crystal  case  method  remark  result
clean (110) surface of tungsten  reaction Ru(tmm)(CO)3 → C7H5O3Ru* + H* (by C-H scission; Ru(tmm)(CO)3 = tricarbonyl(trimethylenemethane)ruthenium) at a full inhibitor layer of butanethiol (bound by BuSH → C4H9S* + ½ H2; 6.1 per nm²), 1.48 nm² surface unit cell  r2SCAN+rVV10  not checked against measurements; a structure isn't fully relaxed; from a constrained structure, not a true saddle  transition-state energy relative to the separated reactants 4.22 eV; activation energy Ea referenced to the adsorbed state 4.55 eV; ΔETS, inhibited minus uninhibited surface, each at its best site 10.00 eV
a-SiO2 slab with 4.1 surface OH per nm²  reaction O-H* + Mo(MeCp)(CO)2(NO) → O-Mo(CO)2(NO)* + MeCpH (Mo(MeCp)(CO)2(NO) = dicarbonyl(methylcyclopentadienyl)(nitrosyl)molybdenum) at a full inhibitor layer of bis(dimethylamino)dimethylsilane (bound by SiMe2(NMe2)2 + H* → SiC4H12N* + C2H7N; 2.1 per nm²), less one molecule per cell,, 1.45 nm² surface unit cell  ωB97M-V//r2SCAN+rVV10  not checked against measurements; a higher saddle may lie on the way; an unconfirmed saddle; one patch of a glass that a learned potential made; the reference layer relaxed to a lower form; the slab has a lower form  transition-state energy relative to the separated reactants 1.03 eV; activation energy Ea referenced to the adsorbed state 1.91 eV; ΔETS, inhibited minus uninhibited surface, each at its best site 0.29 eV
clean (010) surface of orthorhombic NiSi (Pnma, b < a and b < c)  reaction Ru(EtCp)2 → Ru(EtCp)* + EtCp* (Ru(EtCp)2 = bis(ethylcyclopentadienyl)ruthenium) at a full inhibitor layer of (dimethylamino)trimethylsilane (bound by SiMe3(NMe2) → SiC5H14N* + ½ H2; 0.9 per nm²), 1.13 nm² surface unit cell  rev-vdW-DF2//r2SCAN+rVV10  not checked against measurements; from a constrained structure, not a true saddle; the slab has a lower form  transition-state energy relative to the separated reactants 0.97 eV; activation energy Ea referenced to the adsorbed state 2.07 eV; ΔETS, inhibited minus uninhibited surface, each at its best site 2.48 eV
hydroxylated m-ZrO2(-111) surface (4.5 bridging OH/nm²)  reaction O-H* + MoO2Cl2 → O-MoO2Cl* + HCl at a full inhibitor layer of butanethiol (bound by BuSH + OH* → C4H9S* + H2O; 3.0 per nm²), 1.33 nm² surface unit cell  ωB97M-V//r2SCAN+rVV10  not checked against measurements; from a constrained structure, not a true saddle; the products lie above the transition state  transition-state energy relative to the separated reactants -0.86 eV; ΔETS, inhibited minus uninhibited surface, each at its best site 1.28 eV
clean (0001) surface of ruthenium  reaction [C12H28NSi]* + Ru(EtCp)2 → EtCp* + [C12H28NSi]Ru(EtCp)* (Ru(EtCp)2 = bis(ethylcyclopentadienyl)ruthenium) at a full inhibitor layer of (dimethylamino)dimethyl(octyl)silane (bound by SiMe2(nOct)(NMe2) → SiC12H28N* + ½ H2; 1.9 per nm²), 1.57 nm² surface unit cell  r2SCAN+rVV10  not checked against measurements; from a constrained structure, not a true saddle  transition-state energy relative to the separated reactants 3.61 eV; activation energy Ea referenced to the adsorbed state 4.55 eV
Cu2O(100) with 5.6 bridging OH per nm² (a model of copper's native oxide), carrying the product of O-H* + CoCp2 → O-Co(C5H5)* + CpH  reaction Co(C5H5)* + H2 → CoH(C5H5)* + H* (with that H on an atom that held the fragment), 1.43 nm² cell  rev-vdW-DF2//r2SCAN+rVV10  not checked against measurements; a spin crossing wasn't calculated; the precursor's own reaction is doubtful  transition-state energy relative to the separated reactants 0.38 eV
amorphous RuO2 film on Ru(0001) bearing 3.8 OH/nm² (model of the native oxide on Ru)  reaction O-H* + Hf(NMe2)4 → O-Hf(NMe2)3* + HNMe2 (Hf(NMe2)4 = tetrakis(dimethylamido)hafnium) at a full inhibitor layer of pyridine (bound by pyridine → pyridine*; 1.9 per nm²), less one molecule per cell,, 1.57 nm² surface unit cell  rev-vdW-DF2//r2SCAN+rVV10  not checked against measurements; from a constrained structure, not a true saddle; its electronic state is in doubt; one patch of a glass that a learned potential made  transition-state energy relative to the separated reactants -2.43 eV; ΔETS, inhibited minus uninhibited surface, each at its best site 0.37 eV
amorphous HfO2 with 6.7 OH per nm²  reaction O-[C3H9Si]* + GaCl3 → O-GaCl2* + [C3H9Si]Cl at a full inhibitor layer of (dimethylamino)trimethylsilane (bound by SiMe3(NMe2) + H* → SiC3H9* + C2H7N; 2.5 per nm²), less one molecule per cell,, 1.19 nm² cell  optB88-vdW//r2SCAN+rVV10  not checked against measurements; one patch of a glass that a learned potential made  transition-state energy relative to the separated reactants 0.31 eV; ΔE_rxn (separated reactants → adsorbed products) -0.53 eV; ΔE_rxn (separated reactants → separated products) 0.19 eV
a-Al2O3 slab with 7.2 surface OH per nm²  reaction [C8H18O3P]H* + MoCl5 → [C8H18O3P]MoCl4* + HCl at a full inhibitor layer of octylphosphonic acid (bound by OctPO3H2 → OctPO3H2*; 4.5 per nm²), 1.11 nm² surface unit cell  r2SCAN+rVV10  not checked against measurements; from a constrained structure, not a true saddle; one patch of a glass that a learned potential made; the reference layer relaxed to a lower form; the slab has a lower form  transition-state energy relative to the separated reactants 2.03 eV; activation energy Ea referenced to the adsorbed state 2.61 eV
clean (111) surface of platinum  reaction [C4H7O]* + MoO2Cl2 → Cl* + [C4H7O]MoO2Cl* at a full inhibitor layer of butanal (bound by butanal → C4H7O* + ½ H2; 5.4 per nm²), less one molecule per cell,, 1.67 nm² surface unit cell  r2SCAN+rVV10  not checked against measurements; the reference layer relaxed to a lower form; the top may be a constrained point on the way into the layer  transition-state energy relative to the separated reactants -0.14 eV
amorphous MoO3 with 4.1 OH per nm² (a model of molybdenum's native oxide), carrying the product of O-H* + Mo(NMe2)4 → O-Mo(NMe2)3* + HNMe2  reaction Mo(NMe2)3* + H2 → MoH(NMe2)2* + HNMe2, 1.46 nm² cell  optB88-vdW//r2SCAN+rVV10  not checked against measurements; a spin crossing wasn't calculated; its electronic state is in doubt; one patch of a glass that a learned potential made; the precursor's own reaction is doubtful  transition-state energy relative to the separated reactants 0.89 eV
wurtzite CoO(0001) with 5.7 bridging OH per nm² (a model of native cobalt oxide)  reaction [C4H9O3P]* + Hf(NMe2)4 → NMe2* + [C4H9O3P]Hf(NMe2)3* (Hf(NMe2)4 = tetrakis(dimethylamido)hafnium) at a full inhibitor layer of butylphosphonic acid (bound by BuPO3H2 → PC4H10O3* + H*; 2.8 per nm²), less one molecule per cell,, 1.40 nm² surface unit cell  optB88-vdW//r2SCAN+rVV10  not checked against measurements; from a constrained structure, not a true saddle; this method nearly closes the oxide's gap  transition-state energy relative to the separated reactants -0.38 eV
Si(100)-(2×1), with one NH2 and one H on each dimer, and every NH2 on the same side of the row  reaction [C4H9S]* + MoO2Cl2 → Cl* + [C4H9S]MoO2Cl at a full inhibitor layer of butanethiol (bound by BuSH + NH2* → C4H9S* + NH3; 3.4 per nm²), 1.18 nm² cell  optB88-vdW//r2SCAN+rVV10  not checked against measurements; an unconfirmed saddle  transition-state energy relative to the separated reactants 0.65 eV; activation energy Ea referenced to the adsorbed state 1.16 eV
bare cubic TaN(100), distorted  reaction Hf(NMe2)4 → Hf(NMe2)3* + NMe2* (Hf(NMe2)4 = tetrakis(dimethylamido)hafnium) at a full inhibitor layer of ethanol (bound by EtOH → C2H5O* + ½ H2; 7.8 per nm²), less one molecule per cell,, 1.54 nm² cell  optB88-vdW//r2SCAN+rVV10  not checked against measurements; a structure isn't fully relaxed; from a constrained structure, not a true saddle; its electronic state is in doubt; the ideal slab's distortion is peculiar to this cell; the inhibitors move aside, over an unknown barrier  transition-state energy relative to the separated reactants 3.12 eV; activation energy Ea referenced to the adsorbed state 4.01 eV; ΔETS, inhibited minus uninhibited surface, each at its best site 5.96 eV
clean (110) surface of molybdenum  reaction [C5H4N]* + MoF6 → F* + [C5H4N]MoF5* at a full inhibitor layer of pyridine (bound by pyridine → C5H4N* + ½ H2; 4.6 per nm²), 1.54 nm² surface unit cell  rev-vdW-DF2//r2SCAN+rVV10  not checked against measurements; from a constrained structure, not a true saddle  transition-state energy relative to the separated reactants -0.20 eV
bare TiN(100)  reaction [C4H11Si]* + Ru(tmm)(CO)3 → [C4H11Si]Ru(tmm)(CO)2* + CO (Ru(tmm)(CO)3 = tricarbonyl(trimethylenemethane)ruthenium) at a full inhibitor layer of butylsilane (bound by SiH3(nBu) → SiC4H11* + ½ H2; 5.6 per nm²), 1.78 nm² cell  rev-vdW-DF2//r2SCAN+rVV10  not checked against measurements; from a constrained structure, not a true saddle; other bonds change too  transition-state energy relative to the separated reactants 6.70 eV